First-principles data

PBEsol predicts that CsGeBiCl6 (P312) (on the lattice of CsGeBiBr6) has a bulk modulus of 6 GPa. SevenNet-0 (machine-learned potential) predicts that Ba1 O6 Sr1 Ta1 Zr1 (P4_2/mmc, no. 131) has a bulk modulus of 154 GPa.